With HSE06, we obtain for monoclinic Rb2TlGaSn4 (space group Cc) a theoretical energy band gap of 0.48 eV. With HSE06, we obtain for TiNF (space group Pmmn) a theoretical energy band gap of 1.71 eV. Calculations on hexagonal MoS2 (space group P63/mmc) with HSE06+D3 yield a theoretical energy band gap of 1.30 eV. With HSE06, we obtain for Sn2TeS (space group Pmn21) a theoretical energy band gap of 0.88 eV.